Simulation summary

H-transfer step from adsorbed CHCHCH to the Rh(100) surface, CHCHCH* → CHCHC* + H*; optB88-vdW//rev-vdW-DF2 (remark: the same calculation in rev-vdW-DF2 missed its lab check); activation barrier relative to the adsorbed reactant 0.95 eV
reaction Al(CH3)3* → Al(CH3)2* + CH3* on Al-terminated θ-CuAl2(001) precovered with 1.1 iPr-amd per nm², 1.83 nm² cell, iPr-amd: N,N'-diisopropylacetamidinate; RPBE//rev-vdW-DF2 (remark: the reactant is unbound in this method, so this means little); activation barrier relative to the adsorbed reactant 0.28 eV